## C4H12N2S2Zn in No. 15
r2SCAN+rVV10 results
calculated least direct gap: 4.38 eV

## C8H6Cl2LiN2O5 in No. 2
HSE06 results
calculated least direct gap: 1.26 eV
calculated band gap with spin-orbit coupling: 1.25 eV